Simulation summary

Crystal	Space group	Functional	Result
orthorhombic FeTi₂	Cmcm	r²SCAN	mean atoms-in-molecules (AIM) basin volume for Ti 12.3 Å3; mean atoms-in-molecules (AIM) basin volume for Fe 18.6 Å3
monoclinic BaCa₂Pd₂	C2/m	r²SCAN	mean atoms-in-molecules (AIM) basin volume for Ba 33.2 Å3; mean atoms-in-molecules (AIM) basin volume for Ca 23.3 Å3; mean atoms-in-molecules (AIM) basin volume for Pd 37.6 Å3
monoclinic Ca₆Te₅	C2/m	r2SCAN+rVV10	mean atoms-in-molecules (AIM) basin volume for Ca 16.9 Å3; mean atoms-in-molecules (AIM) basin volume for Te 49.8 Å3
orthorhombic Co₃GaSm₃	Cmcm	r²SCAN	mean atoms-in-molecules (AIM) basin volume for Sm 20.7 Å3; mean atoms-in-molecules (AIM) basin volume for Co 19.2 Å3; mean atoms-in-molecules (AIM) basin volume for Ga 20.9 Å3
MgAg14Al	Amm2	r²SCAN	mean atoms-in-molecules (AIM) basin volume for Mg 6.0 Å3; mean atoms-in-molecules (AIM) basin volume for Ag 18.2 Å3; mean atoms-in-molecules (AIM) basin volume for Al 14.5 Å3
Y2RhSbO7	Imma	r²SCAN	mean atoms-in-molecules (AIM) basin volume for Y 12.2 Å3; mean atoms-in-molecules (AIM) basin volume for Rh 12.6 Å3; mean atoms-in-molecules (AIM) basin volume for Sb 9.1 Å3; mean atoms-in-molecules (AIM) basin volume for O 12.6 Å3
rhombohedral AcI₆K₂Rb	R3	r2SCAN+rVV10	mean atoms-in-molecules (AIM) basin volume for Rb 30.2 Å3; mean atoms-in-molecules (AIM) basin volume for K 23.1 Å3; mean atoms-in-molecules (AIM) basin volume for Ac 27.4 Å3; mean atoms-in-molecules (AIM) basin volume for I 60.6 Å3
monoclinic Eu₂NbO₆V	P2₁/c	r2SCAN+U	mean atoms-in-molecules (AIM) basin volume for Eu 16.2 Å3; mean atoms-in-molecules (AIM) basin volume for Nb 8.9 Å3; mean atoms-in-molecules (AIM) basin volume for V 8.3 Å3; mean atoms-in-molecules (AIM) basin volume for O 12.4 Å3
orthorhombic Au₆Ca₅Sr	Cmmm	r²SCAN	mean atoms-in-molecules (AIM) basin volume for Sr 18.5 Å3; mean atoms-in-molecules (AIM) basin volume for Ca 13.9 Å3; mean atoms-in-molecules (AIM) basin volume for Au 33.6 Å3
tetragonal Pd₉Sb₂V	P4/mmm	r²SCAN	mean atoms-in-molecules (AIM) basin volume for V 10.4 Å3; mean atoms-in-molecules (AIM) basin volume for Pd 16.0 Å3; mean atoms-in-molecules (AIM) basin volume for Sb 17.1 Å3
orthorhombic Ga₃SnY₂	Pmm2	r²SCAN	mean atoms-in-molecules (AIM) basin volume for Y 17.4 Å3; mean atoms-in-molecules (AIM) basin volume for Ga 22.8 Å3; mean atoms-in-molecules (AIM) basin volume for Sn 29.8 Å3
orthorhombic AlCu₅Zr₆	Immm	r²SCAN	mean atoms-in-molecules (AIM) basin volume for Zr 16.1 Å3; mean atoms-in-molecules (AIM) basin volume for Cu 19.1 Å3; mean atoms-in-molecules (AIM) basin volume for Al 20.5 Å3